Calculated properties

Within DFT (r2SCAN), tetragonal SrZn2Ge2 in #139 (ε_biax = +2% in the (001) plane) is found to have an ε_zz (z normal to the (001) plane) of -1.587 %.
Within DFT (r2SCAN), CuNi3Zn4 in I4/mmm (+0.8% biaxial strain in the (001) plane) is found to have an ε_zz (z normal to the (001) plane) of -1.185 %.
Within DFT (PBEsol), scheelite lanthanum orthoniobate (ε_biax = +3% in the (001) plane) is found to have an ε_zz (z normal to the (001) plane) of -2.422 %.
Within DFT (r2SCAN), tetragonal Si2CGe in #122 (ε_biax = +1% in the (001) plane) is found to have an ε_zz (z normal to the (001) plane) of -0.758 %.
Within DFT (PBEsol), tetragonal ScInSe3 in #119 (ε_biax = -1.5% in the (001) plane) is found to have an ε_zz (z normal to the (001) plane) of 0.773 %.
Within DFT (PBEsol), tetragonal ordered Mg0.2Zn0.8O in #82 (ε_biax = +2% in the (001) plane) is found to have an ε_zz (z normal to the (001) plane) of -3.181 %.
Within DFT (PBE), tetragonal Ca2Cu6P5 in #139 (ε_biax = +1% in the (001) plane) (remark: doubtful) is found to have an ε_zz (z normal to the (001) plane) of -0.851 %.
ScGaAlN3 in I4mm (-2% biaxial strain in the (001) plane) was studied in DFT (PBEsol), where its ε_zz (z normal to the (001) plane) equals 1.877 %.
L10 NiFe in P4/mmm (+0.5% biaxial strain in the (001) plane) was studied in DFT (PBE), where its ε_zz (z normal to the (001) plane) equals -0.486 %.
Within rev-vdW-DF2, tetragonal CdTeMoO6 in #113 (ε_biax = -1.2% in the (001) plane) is found to have an ε_zz (z normal to the (001) plane) of 0.881 %.
Within DFT (PBE), tetragonal Ba2Ti2Co2As4O in #139 (ε_biax = +2.4% in the (001) plane) is found to have an ε_zz (z normal to the (001) plane) of -2.553 %.
tetragonal LaYAl2O6 in #121 (ε_biax = -3% in the (001) plane) was studied in DFT (PBE), where its ε_zz (z normal to the (001) plane) equals 2.460 %.
Within DFT (PBEsol), AlVSe4 in I-4 (-2.4% biaxial strain in the (001) plane) is found to have an ε_zz (z normal to the (001) plane) of 1.936 %.
Within DFT (PBE), T′-La-438 (ε_biax = -1% in the (001) plane) is found to have an ε_zz (z normal to the (001) plane) of 0.615 %.
Within DFT (PBEsol), tetragonal Ga3AsSb2 in #119 (ε_biax = +3% in the (001) plane) is found to have an ε_zz (z normal to the (001) plane) of -2.907 %.
Within DFT (PBE), tetragonal ordered MgS0.5Se0.5 in #115 (ε_biax = +3.6% in the (001) plane) is found to have an ε_zz (z normal to the (001) plane) of -5.384 %.
Within DFT (PBEsol), tetragonal HfZrGe2O8 in #82 (ε_biax = -0.75% in the (001) plane) is found to have an ε_zz (z normal to the (001) plane) of 0.639 %.
tetragonal Sr2HfRuO6 in #124 (ε_biax = +2.4% in the (001) plane) was studied in DFT (PBE), where its ε_zz (z normal to the (001) plane) equals -1.227 %.
Within DFT (PBE), tetragonal V3C2F in #115 (ε_biax = +1.2% in the (001) plane) is found to have an ε_zz (z normal to the (001) plane) of -0.877 %.
tetragonal ordered In0.6Al0.4P in #119 (ε_biax = +1% in the (001) plane) was studied in DFT (PBEsol), where its ε_zz (z normal to the (001) plane) equals -1.125 %.
Within DFT (PBEsol), tetragonal ordered W0.75Mo0.25O3 in #75 (ε_biax = +2% in the (001) plane) is found to have an ε_zz (z normal to the (001) plane) of -0.463 %.
rutile (titanium(IV) oxide) (ε_biax = +1.2% in the (001) plane) was studied in DFT (PBEsol), where its ε_zz (z normal to the (001) plane) equals -0.737 %.
GaAl3P2Sb2 in P-4m2 (+1% biaxial strain in the (001) plane) was studied in DFT (PBE), where its ε_zz (z normal to the (001) plane) equals -0.998 %.
tetragonal Sr3Ti2SnO9 in #123 (ε_biax = +3% in the (001) plane) was studied in DFT (PBE), where its ε_zz (z normal to the (001) plane) equals -1.620 %.
Within DFT (PBEsol), tetragonal MgNd2Cu2 in #127 (ε_biax = -1.6% in the (001) plane) is found to have an ε_zz (z normal to the (001) plane) of 2.228 %.
tetragonal ordered Ta0.5Nb0.5Ru3 in #123 (ε_biax = +1.6% in the (001) plane) was studied in DFT (LDA), where its ε_zz (z normal to the (001) plane) equals -1.790 %.
Within DFT (PBE), tetragonal TiMoCoAu in #99 (ε_biax = +1.6% in the (001) plane) is found to have an ε_zz (z normal to the (001) plane) of -1.771 %.
tetragonal ordered Sn0.2Si0.8C in #119 (ε_biax = +1.5% in the (001) plane) was studied in DFT (PBE), where its ε_zz (z normal to the (001) plane) equals -1.092 %.
Within DFT (PBE), tetragonal Sr2TiNbO6 in #123 (ε_biax = -1% in the (001) plane) is found to have an ε_zz (z normal to the (001) plane) of 0.565 %.